When the step in which adsorbed NH<sub>2</sub> and adsorbed O react to give adsorbed NH and adsorbed OH on Rh(100) is calculated with harmonic transition-state theory on rev-vdW-DF2 (remark: this method missed its lab check on barriers; the barrier may be too low, as DFT didn't follow the whole path), the log10 of the forward rate constant in site⁻¹ s⁻¹ at 200 °C and unit coverages is 7.8, the log10 of the forward rate constant in site⁻¹ s⁻¹ at 300 °C and unit coverages is 8.6, the log10 of the forward rate constant in site⁻¹ s⁻¹ at 400 °C and unit coverages is 9.1 and the log10 of the reverse rate coefficient in s⁻¹ per surface site at 300 °C, for unit coverages of the reacting species is 6.8.
When Al(CH<sub>3</sub>)I* dissociating to Al(CH<sub>3</sub>)* + I* on Al/Cu-terminated η2-CuAl(001) (b < c < a) is calculated with harmonic transition-state theory on optB88-vdW//rev-vdW-DF2 (remark: the same calculation in rev-vdW-DF2 missed its lab check on barriers; the saddle has no imaginary mode on a rigid slab), the decadic logarithm of the forward rate coefficient in s⁻¹ at 200 °C is 10.0, the decadic logarithm of the forward rate coefficient in s⁻¹ at 300 °C is 10.4, the decadic logarithm of the forward rate coefficient in s⁻¹ at 400 °C is 10.7 and the log10 of the reverse rate coefficient in s⁻¹ per surface site at 300 °C, for unit coverages of the reacting species is 9.2.
When the reaction AlH2(MeCp)* → AlH2* + (MeCp)* on Al-terminated D023-ZrAl3(110) is calculated with harmonic transition-state theory on optB88-vdW//rev-vdW-DF2 (remark: the same calculation in rev-vdW-DF2 missed its lab check on barriers), the decadic logarithm of the forward rate coefficient in s⁻¹ at 200 °C is 6.9, the decadic logarithm of the forward rate coefficient in s⁻¹ at 300 °C is 8.0, the decadic logarithm of the forward rate coefficient in s⁻¹ at 400 °C is 8.8, the log10 of the reverse rate coefficient in s⁻¹ per surface site at 300 °C, for unit coverages of the reacting species is 10.6 and the log10 of the probability of reaction per surface impingement from the gas at 300 °C is 0.0.
We ran harmonic transition-state theory on r²SCAN+rVV10//rev-vdW-DF2 on SiH<sub>2</sub>SiH(ads) → SiH<sub>2</sub>(ads) + SiH(ads) on mixed-terminated (Co/Si) CoSi<sub>2</sub>(110) (remark: the same calculation in rev-vdW-DF2 missed its lab check on barriers; the barrier may be far too high, as the path may not begin at the reactant's lowest pose; no saddle, as the path falls straight to the products) and found that its decadic logarithm of the forward rate coefficient in s⁻¹ at 200 °C is 4.1, its decadic logarithm of the forward rate coefficient in s⁻¹ at 300 °C is 5.7, its decadic logarithm of the forward rate coefficient in s⁻¹ at 400 °C is 6.9 and its log10 of the reverse rate coefficient in s⁻¹ per surface site at 300 °C, for unit coverages of the reacting species is 4.8.
We ran harmonic transition-state theory on rev-vdW-DF2 on cyclo[C(CF<sub>3</sub>)CHC(CF<sub>3</sub>)OSiHO]* → SiHOC(CF<sub>3</sub>)(CHC(CF<sub>3</sub>)(O))* over the (111)-oriented Ir surface (remark: this method missed its lab check on barriers) and found that its decadic logarithm of the forward rate coefficient in s⁻¹ at 200 °C is 5.2, its decadic logarithm of the forward rate coefficient in s⁻¹ at 300 °C is 6.6, its decadic logarithm of the forward rate coefficient in s⁻¹ at 400 °C is 7.5 and its log10(k_−1/s⁻¹), reverse step, T = 300 °C is 10.5.
We ran harmonic transition-state theory on rev-vdW-DF2 on SiH<sub>2</sub>Cl<sub>2</sub>* dissociation to SiHCl<sub>2</sub>* + H* on the Ru/Si termination of CsCl-type RuSi(110), Cl-precovered at 7.2 nm⁻² (0.97 nm² cell) (remark: this method missed its lab check on clean surfaces' barriers; the layer rearranges into a higher form than its reference, and a lower one may exist; the surface itself rearranges) and found that its decadic logarithm of the forward rate coefficient in s⁻¹ at 200 °C is 9.7, its decadic logarithm of the forward rate coefficient in s⁻¹ at 300 °C is 10.3 and its decadic logarithm of the forward rate coefficient in s⁻¹ at 400 °C is 10.8.
We ran harmonic transition-state theory on rev-vdW-DF2 on the reaction Mo(CH2CHCH2)Cp(CO)2* → MoCp(CO)2* + CH2CHCH2* on Mo(321) precovered with 10.8 H per nm² (1.67 nm² cell) (remark: this method missed its lab check on clean surfaces' barriers; an adsorbate's ring lies on the surface, and has nearly left its metal; may be too fast, as any rise to the separated fragments isn't counted) and found that its decadic logarithm of the forward rate coefficient in s⁻¹ at 200 °C is 5.6, its decadic logarithm of the forward rate coefficient in s⁻¹ at 300 °C is 7.1 and its decadic logarithm of the forward rate coefficient in s⁻¹ at 400 °C is 8.1.
When the reaction SiH4* → SiH3* + H* on Si-terminated Mo3Si(110) precovered with 8.9 Si per nm² (1.35 nm² cell) is calculated with harmonic transition-state theory on rev-vdW-DF2 (remark: this method missed its lab check on clean surfaces' barriers), the decadic logarithm of the forward rate coefficient in s⁻¹ at 200 °C is 6.5, the decadic logarithm of the forward rate coefficient in s⁻¹ at 300 °C is 7.2, the decadic logarithm of the forward rate coefficient in s⁻¹ at 400 °C is 7.8, the log10 of the reverse rate coefficient in s⁻¹ per surface site at 300 °C, for unit coverages of the reacting species is 1.1 and the log10 of the probability of reaction per surface impingement from the gas at 300 °C is -4.1.
When the reaction HCOOH* → HCOO* + H* on Ru(10-15) precovered with 1.8 acac per nm² (1.69 nm² cell, acac: acetylacetonate) is calculated with harmonic transition-state theory on rev-vdW-DF2 (remark: this method missed its lab check on clean surfaces' barriers; the barrier may be far too high, as the path may not begin at the reactant's lowest pose), the decadic logarithm of the forward rate coefficient in s⁻¹ at 200 °C is 11.0, the decadic logarithm of the forward rate coefficient in s⁻¹ at 300 °C is 11.6, the decadic logarithm of the forward rate coefficient in s⁻¹ at 400 °C is 12.0 and the log10 of the reverse rate coefficient in s⁻¹ per surface site at 300 °C, for unit coverages of the reacting species is 0.2.
We ran harmonic transition-state theory on rev-vdW-DF2 on the reaction Al(CH3)2Cl* → Al(CH3)Cl* + CH3* on Al-terminated θ-CuAl2(001) precovered with 3.8 (Cp) per nm² (1.83 nm² cell) (remark: this method missed its lab check on clean surfaces' barriers; the surface itself rearranges; an adsorbed state may be short-lived; the barrier may be far too high, as the path may not begin at the reactant's lowest pose; the layer rearranges into a higher form than its reference, and a lower one may exist; the search may have missed a lower arrangement of the layer; may be too fast, as any rise to the separated fragments isn't counted) and found that its decadic logarithm of the forward rate coefficient in s⁻¹ at 200 °C is -5.8, its decadic logarithm of the forward rate coefficient in s⁻¹ at 300 °C is -2.9 and its decadic logarithm of the forward rate coefficient in s⁻¹ at 400 °C is -0.8.
We ran harmonic transition-state theory on optB88-vdW//rev-vdW-DF2 on bond scission in adsorbed SiCl<sub>2</sub>OCH(CH<sub>3</sub>)<sub>2</sub> yielding SiClOCH(CH<sub>3</sub>)<sub>2</sub>* + Cl* on the Si/Ti-terminated (131) plane of the C54 polymorph of TiSi<sub>2</sub> (Miller indices for a < b < c) (remark: the same calculation in rev-vdW-DF2 missed its lab check on barriers) and found that its decadic logarithm of the forward rate coefficient in s⁻¹ at 200 °C is 12.6, its decadic logarithm of the forward rate coefficient in s⁻¹ at 300 °C is 12.6, its decadic logarithm of the forward rate coefficient in s⁻¹ at 400 °C is 12.6 and its log10 of the reverse rate coefficient in s⁻¹ per surface site at 300 °C, for unit coverages of the reacting species is 4.8.
We ran harmonic transition-state theory on RPBE//rev-vdW-DF2 on the surface reaction NH<sub>3</sub>* + O* → NH<sub>2</sub>* + OH* on the Si-terminated Mo<sub>5</sub>Si<sub>3</sub>(110) surface (remark: the barrier may be too low, as DFT didn't follow the whole path) and found that its log10 of the forward rate constant in site⁻¹ s⁻¹ at 200 °C and unit coverages is 3.3, its log10 of the forward rate constant in site⁻¹ s⁻¹ at 300 °C and unit coverages is 4.8, its log10 of the forward rate constant in site⁻¹ s⁻¹ at 400 °C and unit coverages is 5.8 and its log10 of the reverse rate coefficient in s⁻¹ per surface site at 300 °C, for unit coverages of the reacting species is 4.1.
We ran harmonic transition-state theory on RPBE//rev-vdW-DF2 on CHCHCHCHCHC* → CHCCHCHCHC* + H* on Al/Ru-terminated RuAl(110) and found that its decadic logarithm of the forward rate coefficient in s⁻¹ at 200 °C is 9.3, its decadic logarithm of the forward rate coefficient in s⁻¹ at 300 °C is 10.1, its decadic logarithm of the forward rate coefficient in s⁻¹ at 400 °C is 10.7 and its log10 of the reverse rate coefficient in s⁻¹ per surface site at 300 °C, for unit coverages of the reacting species is 2.8.
When the dissociation of adsorbed Si<sub>3</sub>H<sub>8</sub> into adsorbed SiH<sub>3</sub>SiHSiH<sub>3</sub> and H on the Ni-covered, Si-terminated NiSi<sub>2</sub>(111) surface (15.6 Ni nm⁻²) (1.15 nm² cell) is calculated with harmonic transition-state theory on rev-vdW-DF2 (remark: this method missed its lab check on clean surfaces' barriers; an adsorbate has partly split; it may split as it lands; the barrier may be far too high, as the path may not begin at the reactant's lowest pose), the decadic logarithm of the forward rate coefficient in s⁻¹ at 200 °C is 8.2, the decadic logarithm of the forward rate coefficient in s⁻¹ at 300 °C is 9.1 and the decadic logarithm of the forward rate coefficient in s⁻¹ at 400 °C is 9.7.
When the reaction Pt(CH2CHCH2)2* → Pt(CH2CHCH2)* + CH2CHCH2* on Si-terminated PtSi(011) (axes b < a < c) precovered with 5.7 Cl per nm² (1.58 nm² cell) is calculated with harmonic transition-state theory on RPBE//rev-vdW-DF2 (remark: the saddle is mainly another motion than the bond's breaking; may be too fast, as any rise to the separated fragments isn't counted; the reactant is unbound in this method, so this means little), the decadic logarithm of the forward rate coefficient in s⁻¹ at 200 °C is 12.3, the decadic logarithm of the forward rate coefficient in s⁻¹ at 300 °C is 12.5 and the decadic logarithm of the forward rate coefficient in s⁻¹ at 400 °C is 12.6.
We ran harmonic transition-state theory on RPBE//rev-vdW-DF2 on the reaction Ni(CH2CHCH2)(Cp)* → Ni(cyclo[CCHCHCHCH])(CH2CHCH2)* + H* on Ni-terminated δ-Ni2Si(100) (axes b < a < c) precovered with 7.6 H per nm² (1.05 nm² cell) (remark: the layer rearranges into a higher form than its reference, and a lower one may exist; an adsorbate's ring lies on the surface, and has nearly left its metal; DFT didn't follow the whole path; may be too fast, as any rise to the separated fragments isn't counted; the reactant is unbound in this method, so this means little) and found that its decadic logarithm of the forward rate coefficient in s⁻¹ at 200 °C is 0.9, its decadic logarithm of the forward rate coefficient in s⁻¹ at 300 °C is 3.1 and its decadic logarithm of the forward rate coefficient in s⁻¹ at 400 °C is 4.7.
When the reaction CH2CCH2O* → CH2CCH2* + O* on Co(0001) is calculated with harmonic transition-state theory on rev-vdW-DF2 (remark: this method missed its lab check on barriers), the decadic logarithm of the forward rate coefficient in s⁻¹ at 200 °C is 9.1, the decadic logarithm of the forward rate coefficient in s⁻¹ at 300 °C is 9.8 and the decadic logarithm of the forward rate coefficient in s⁻¹ at 400 °C is 10.3.
When the decomposition of SiH<sub>3</sub>N(CH<sub>3</sub>)<sub>2</sub>* to SiH<sub>2</sub>N(CH<sub>3</sub>)<sub>2</sub>* + H* over Ni/Si-terminated NiSi(111) in the presence of preadsorbed atomic chlorine (6.9 atoms/nm²) (1.16 nm² cell) is calculated with harmonic transition-state theory on rev-vdW-DF2 (remark: this method missed its lab check on clean surfaces' barriers; the surface itself rearranges; the layer rearranges into a higher form than its reference, and a lower one may exist; may be too fast, as any rise to the separated fragments isn't counted), the decadic logarithm of the forward rate coefficient in s⁻¹ at 200 °C is 1.4, the decadic logarithm of the forward rate coefficient in s⁻¹ at 300 °C is 3.1, the decadic logarithm of the forward rate coefficient in s⁻¹ at 400 °C is 4.4 and the common logarithm of the reaction probability per surface collision from the gas phase at 300 °C, layer blocking not included is -8.6.
When the reaction Ti(CH3)Cp2* → Ti(CH3)(Cp)* + (Cp)* on Si/Ti-terminated Ti5Si3(0001) is calculated with harmonic transition-state theory on optB88-vdW//rev-vdW-DF2 (remark: the same calculation in rev-vdW-DF2 missed its lab check on barriers; the program warned about an electronic state; an adsorbate's ring lies on the surface, and has nearly left its metal; an earlier saddle may be higher), the decadic logarithm of the forward rate coefficient in s⁻¹ at 200 °C is 4.9, the decadic logarithm of the forward rate coefficient in s⁻¹ at 300 °C is 6.2 and the decadic logarithm of the forward rate coefficient in s⁻¹ at 400 °C is 7.2.
We ran harmonic transition-state theory on rev-vdW-DF2 on the reaction HfCp2Cl2* + H* → HfCp2Cl* + HCl* on Si-terminated HfSi(210) (axes b < c < a) (remark: this method missed its lab check on barriers; freeing the products takes more than this barrier; no saddle, and the path may rise further; a reactant or product has no intact minimum) and found that its log10 of the forward rate constant in site⁻¹ s⁻¹ at 200 °C and unit coverages is -3.2, its log10 of the forward rate constant in site⁻¹ s⁻¹ at 300 °C and unit coverages is -0.3 and its log10 of the forward rate constant in site⁻¹ s⁻¹ at 400 °C and unit coverages is 1.8.
When SiH<sub>3</sub>N(CH<sub>3</sub>)<sub>2</sub>* dissociation to N(CH<sub>3</sub>)<sub>2</sub>* and SiH<sub>3</sub>* on Si-precovered, Si-terminated TaSi<sub>2</sub>(10-12) (11.8 added atoms/nm²) (1.53 nm² cell) is calculated with harmonic transition-state theory on RPBE//rev-vdW-DF2, the decadic logarithm of the forward rate coefficient in s⁻¹ at 200 °C is 7.6, the decadic logarithm of the forward rate coefficient in s⁻¹ at 300 °C is 8.4, the decadic logarithm of the forward rate coefficient in s⁻¹ at 400 °C is 9.0, the log10 of the reverse rate coefficient in s⁻¹ per surface site at 300 °C, for unit coverages of the reacting species is -2.0 and the log10 of the probability of reaction per surface impingement from the gas at 300 °C is -9.2.
We ran harmonic transition-state theory on optB88-vdW//rev-vdW-DF2 on CH<sub>2</sub>C* → CH<sub>2</sub>* + C* on Al-terminated NiAl(100) (remark: the same calculation in rev-vdW-DF2 missed its lab check on barriers) and found that its decadic logarithm of the forward rate coefficient in s⁻¹ at 200 °C is -1.0, its decadic logarithm of the forward rate coefficient in s⁻¹ at 300 °C is 1.5, its decadic logarithm of the forward rate coefficient in s⁻¹ at 400 °C is 3.2 and its log10 of the reverse rate coefficient in s⁻¹ per surface site at 300 °C, for unit coverages of the reacting species is -6.9.
When the reaction Sc(cyclo[CCHCHCHCH])Cp2* → ScCp2* + cyclo[CCHCHCHCH]* on Al/Sc-terminated Al3Sc(111) is calculated with harmonic transition-state theory on r²SCAN+rVV10//rev-vdW-DF2 (remark: the same calculation in rev-vdW-DF2 missed its lab check on barriers; the surface itself rearranges; an adsorbate's ring lies on the surface, and has nearly left its metal), the decadic logarithm of the forward rate coefficient in s⁻¹ at 200 °C is 4.2, the decadic logarithm of the forward rate coefficient in s⁻¹ at 300 °C is 5.6 and the decadic logarithm of the forward rate coefficient in s⁻¹ at 400 °C is 6.6.
When CH<sub>2</sub>NH<sub>2</sub>(a) → CH<sub>2</sub>(a) + NH<sub>2</sub>(a) at the Al-terminated Ni<sub>2</sub>Al<sub>3</sub>(10-11) surface is calculated with harmonic transition-state theory on RPBE//rev-vdW-DF2, the decadic logarithm of the forward rate coefficient in s⁻¹ at 200 °C is 1.0, the decadic logarithm of the forward rate coefficient in s⁻¹ at 300 °C is 3.4, the decadic logarithm of the forward rate coefficient in s⁻¹ at 400 °C is 5.0 and the log10 of the reverse rate coefficient in s⁻¹ per surface site at 300 °C, for unit coverages of the reacting species is -7.9.